Computed values

With GGA-PBEsol, we obtain for Cu1 Ni1 Rh2 (Cm, monoclinic) a density of states within about 0.2 eV of the Fermi energy of 1.527 states/eV per atom and a ⟨vF⟩ of 1.982 10⁵ m/s.
Calculations on In3As2Sb (Cm) (Cm order with 50% unlike pairs) with MACE-MPA-0 (machine-learned potential) yield an E − E(Cm order, 44% unlike pairs) of -3.776 meV/atom.
Calculations on Ba3Cr2Si4O14 (C2) with PBE+U yield a net magnetic moment μ of 0.26 Bohr magnetons per atom.
With GGA-PBEsol, we obtain for Cd3 S2 Se1 (P-3m1, trigonal) a ΔHf of -0.53 eV/atom.
Calculations on BeHg2Zn (P21) (-1.5% uniaxial strain along [001], other dimensions held) with PBE+D3 yield a calculated energy band gap of 0.00 eV.
Calculations on Cu2 Ga1 O4 Sc1 (P-3m1, trigonal) ([11-20]–[0001] shear strain: +5.4%) with PET-OMAD-S (machine-learned potential) yield an E_strain of 2.031 meV/atom and a tangential stress of 1.138 GPa.
With DFT-LDA, we obtain for O6 Pb2 Ta1 Ti1 (P4/mmm, tetragonal) (+1% [100] uniaxial strain, lateral dimensions fixed) (remark: doubtful) a net magnetic moment μ of 0.00 Bohr magnetons per atom.
Calculations on ordered Sn0.5Si0.5C (P3m1, trigonal) with MACE-MPA-0 (machine-learned potential) yield an elastic constant C44 of 67.94 GPa, a Poisson's ratio (Voigt–Reuss–Hill average) of 0.279, a Vickers hardness (empirical model) of 12.10 GPa, an isotropic aggregate VP of 7.069 km/s, an aggregate shear-wave velocity VS of 3.914 km/s and a θD from elastic constants of 544.4 K.
Calculations on Nb1 Si4 Ti1 V2 (Pmm2, orthorhombic) with WC yield a volume per atom of 14.1 Å^3/atom.
With GGA-PBEsol, we obtain for ordered InTe0.5S0.5 (Fmmm, orthorhombic) (under 1 GPa pressure) an a of 6.885 angstrom, a unit-cell parameter b of 11.16 angstrom, a cell parameter along the c axis of 11.19 angstrom, a crystal density of 6.011 g/cm^3, an average nearest-neighbor distance of 2.794 angstrom and a shortest Te–X distance (X in the first shell) of 2.807 angstrom.
With PBE0@PBE, we obtain for normal spinel magnesium gallium oxide a calculated energy band gap of 6.02 eV.
Calculations on Nb1 Ni1 Si1 (F-43m, cubic) with DFT-LDA yield a volume per atom of 14.5 Å^3/atom.
With SevenNet-l3i5 (machine-learned potential), we obtain for C1 Cd2 O1 Sr1 (P3m1, trigonal) a ΔHf of -0.30 eV/atom.
With GGA-PBE, we obtain for C4 Mo1 Ta1 Zr2 (C2/m, monoclinic) (biaxially strained by +1.5% in the (100) plane) a volume per atom of 12.0 Å^3/atom.
With SCAN, we obtain for Co2 Ge2 Pd1 Pt1 (P-6m2, hexagonal) a density of states within about 0.2 eV of the Fermi energy of 0.413 states/eV per atom, a spin polarisation near the Fermi level of -24.50 % and a largest atomic spin magnetic moment of 1.709 μB.
With GGA-PBEsol, we obtain for Mn2ZnS3 (C2/m) (Immm order) (remark: not the ground state) a calculated energy band gap of 0.00 eV.